DFT results

1. SiOC(CH3)(CHC(CH3)(O)) on Co(0001): r²SCAN+rVV10//rev-vdW-DF2 (remark: the same calculation in rev-vdW-DF2 missed its lab check; some starts fell apart, so it may be short-lived) formation energy referenced to gas-phase CH4, H2O, SiH4 and H2 4.13 eV
2. molecular H2 at an interstitial site in a-InGaZnO4 with a reduced density of 4.75 g/cm³, site-averaged next to voids, Fermi level at Ec, reference state: gaseous H2: HSE06 (remark: a learned potential made the glass; not checked against measurements) formation energy E_f of the intact H2 molecule with charge 0 -0.09 eV
3. Hf(cyclo[C(CH2)CHCHCHCH]) adsorbed on Si-terminated HfSi(210) (axes b < c < a): rev-vdW-DF2 (remark: this method missed its lab check) formation energy (reference species: Hf(s), CH4(g), H2(g)) 5.10 eV
4. MoCp adsorbed on Mo(321): r²SCAN+rVV10//rev-vdW-DF2 (remark: the same calculation in rev-vdW-DF2 missed its lab check) formation energy (reference species: Mo(s), CH4(g), H2(g)) 4.27 eV